DFT results

compound & space group & method & volume [Å3/atom] \\
\hline
Ba2TiRuO6 & #123 & r2SCAN meta-GGA & 12.7 \\
YInGa2Al2N6 & #8 & DFT (PBE) & 13.2 \\
Hf3Co2RuB3 & #38 & SevenNet-0 (machine-learned potential) & 12.3 \\
Li2MgC2O6 & P-1 & DFT (PBEsol) & 9.1 \\
ordered Mg0.5Cd0.5SiAs2 & #82 & SevenNet-0 (machine-learned potential) & 24.6 \\
NaSn3 & #221 & r2SCAN meta-GGA & 26.2 \\
Ta3Si5Ge & #5 & MACE-MPA-0 (machine-learned potential) & 14.7 \\
WMo2Si6 & #21 & PET-OMAD-S+D3(BJ) (machine-learned potential) & 12.8 \\